Computed values

At the r²SCAN level, the planar-constrained layered hexagonal phase of Al₀.₆₇Sc₀.₃₃N with 2.08% of the cations replaced by Zn and 2.08% of the anions by O (stress-free, one quasi-random Al31Sc16ZnN47O cell) (remark: the same calculation in HSE06 missed its lab check) shows a theoretical electronic band gap (counting any defect levels) of 2.0 eV.
At the ωB97X-D3(BJ) level, the gas-phase protolysis Nb(N(CH₃)₂)5 + HI → Nb(N(CH₃)₂)4I + HN(CH₃)₂ shows a length of the newly formed Nb–I bond in the first product of 2.85 Å, a MBO of the newly formed Nb–I bond in product 1 of 1.06, a q_Nb (Hirshfeld, product 1) of 0.80 e, a distance between the newly bonded H and N atoms in the second product of 1.01 Å and a Mayer bond order (MBO) of the newly formed H–N bond in the second product of 0.98.
According to HSE06 ΔSCF on r²SCAN+rVV10 geometries, an F atom (in F6W; bonded to W, and to Zn of the surface; one of 3 alike) of reacted WF6 (split into F5W (on O and Zn) and F (on Zn)) on fluorinated wurtzite ZnO(101̄0) with 11.9 F per nm² (coverage 0.75 per nm²) (remark: its lab check passed, but had no case like this; the surface is metastable, as it has a lower form; other products may be lower) has a F 1s BE (vs. E_vac of the adsorbate-free surface, one-point calibration to experiment) of 692.22 eV.
At the GGA-PBEsol level, strontium-doped Hf₀.₅Zr₀.₅O₂ in the polar Pca2_1 phase, Sr on 3.12% of cation sites with compensating V_O on 1.56% of O sites ((001) film at -2% biaxial strain, one quasi-random Zr16Hf15SrO63 cell, lowest unconstrained path found for polarization reversal in 32 formula units) (remark: not checked against measurements) shows a polarization reversal barrier of 27.6 meV per formula unit.
At the PBEsol on HSE06 geometries level, substitutional N on the O site next to substitutional Sr on the Hf site (N_{O}–Sr_{Hf}) in ordered Hf₀.₅Zr₀.₅O₂ [Pc] (polar orthorhombic phase, Hf and Zr in alternate (001) planes, charge +2, spin 1/2, on the O site with 2 Hf and 1 Zr at a mean 2.11 Å, about C1 symmetry, nucleus: O with 1 N at 1.35 Å, 2 Hf at 2.35 Å and 2 Zr at 2.48 to 2.51 Å, 1.35 Å from the atom with the most spin) shows an isotropic ¹⁷O HFCC of -8.81 MHz, an electron–nuclear dipolar coupling constant T for ¹⁷O (A∥ = A_iso + 2T) of -30.2 MHz, a ¹⁷O quadrupole coupling constant of -10.7 MHz and a N↑ − N↓ in the atom's Voronoi cell of 0.172 electrons.
At the ωB97X-D3(BJ) level, the MoCl₅ + PH₃ → Mo(PH₂)Cl₄ + HCl TS (protolysis, gas phase) (doublet path) shows a magnitude of ν_imag of 909 cm⁻¹, a sum of Hirshfeld charges on the atoms of the first reactant of -0.14 e and an integrated spin density on the atoms of reactant 1 of 1.04.
According to LAK ΔSCF on r²SCAN geometries, a Ga atom (with a share of the trapped electrons; neighbours O at 1.88, 1.90 and 1.91 Å; nearest metal Ga at 2.41 Å; 4.21 Å from the defect) at interstitial H (charge -1; as a hydroxyl; nearest metals Zn at 2.2 Å, Zn at 2.5 Å, Ga at 2.7 Å, Ga at 2.8 Å and Ga at 3.0 Å) in amorphous gallium zinc oxide with an atomic Ga:Zn ratio of 1:1 (remark: not checked against measurements; a learned potential made the glass; metals trap two of the electrons; without the cell's charged background, about 0.2 eV higher per unit of positive charge) has a Ga 2p binding energy relative to the average for gallium in the defect-free film of -0.82 eV.
According to HISS, C on Al's site in α-Al2O3 [R-3c] (net spin 1 μB at charge -2 and 2 μB at charge -3) (remark: one charge is never the lowest (negative U); the spin is unsure; such barriers missed their lab check, and real ones can be far lower) has a classical electron trapping barrier from configuration-coordinate potential energy curves, defect charge -2 before capture of 0.21 eV and a Marcus electron-capture barrier, q = -2 of 0.14 eV.
According to HSE, substitutional Be on the Si site (Be_{Si}) in tetragonal zirconium silicate (ZrSiO₄) [I4₁/amd] (with the pure elements as reservoirs) (remark: not checked against measurements) has a formation energy (EF = Eg/2) of 2.89 eV, an energetically most favorable charge state, Fermi level halfway between VBM and CBM of -2 e, an E_f(q = +2, EF = E_VBM) of 5.12 eV, an E_f(q = +1, EF = E_VBM) of 5.31 eV, an E_f(q = 0, EF = E_VBM) of 6.48 eV and an E_f(q = -1, EF = E_VBM) of 7.77 eV.
At the ωB97M-V/C-PCM//B3LYP-D4 level, the Si–Si cleavage step in silicon wet etching by aqueous OH⁻ with N(CH₃)₄⁺ (cluster model SiF₃-SiH₃) (3 further explicit waters, etchant at 1 mol/L, its parts already together, associative path) (remark: this method missed its lab check) shows a Gibbs free energy of the reactant complex relative to the separated reactants at 25 °C of 34.4 kJ/mol, a G(first intermediate, adduct) − G(separated reactants) at 25 °C of -89.4 kJ/mol, a Gibbs free energy of TS2 (Si–Si bond cleavage) relative to the separated reactants at 25 °C of -12.8 kJ/mol, a G(INT2) − G(separated reactants) at 25 °C (bond broken, new group on the center) of -36.9 kJ/mol, a G(TS3, 2 H transfers) − ΣG(isolated reactants) at 25 °C of -22.1 kJ/mol and a ΔGPC relative to isolated reactants (T = 25 °C) of -194.5 kJ/mol.
According to r²SCAN+rVV10 with HSE06 band edges, the Ar interstitial (Arᵢ) in cubic ordered In₀.₇₅Al₀.₂₅As [P4̄3m] (an ordered alloy) (remark: the carriers may be the host's own; a charge may not be stable; a lower state may be missing; spin-orbit coupling matters here, and is left out) has a transition level (+2/0) above Ev of 0.19 eV and a transition level (+2/0) below Ec of 0.85 eV.
According to r²SCAN, F on O's site next to In on Hf's site in monoclinic HfO2 [P21/c] (charge -2, on the O site with 3 Hf at 2.04 to 2.14 Å, atom: Hf with 6 O at 2.00 to 2.33 Å and 1 F at 2.33 Å, 2.2 Å from the defect) has a ground-state partial charge on hafnium from Bader analysis of 2.57 e and a Bader charge difference Δq of Hf (defective minus pristine crystal) of -0.08 e.